DFT results

compound  symmetry  case  method  remark  average phonon-defect scattering rate at 2 THz [ns⁻¹]  average phonon-defect scattering rate at 3 THz [ns⁻¹]  average phonon-defect scattering rate at 4 THz [ns⁻¹]  average phonon-defect scattering rate at 6 THz [ns⁻¹]  average phonon-defect scattering rate at 8 THz [ns⁻¹]  average phonon-defect scattering rate at 12 THz [ns⁻¹]
3C-SiC  F-43m  Ir on Si's site, charge +1, no free-carrier scattering, 1e20 defects/cm³  r2SCAN + T-matrix and Boltzmann transport  this method missed its lab check on dopants that give free carriers; the defect's scattering is probably a little low  4.8  160  450  63  64  79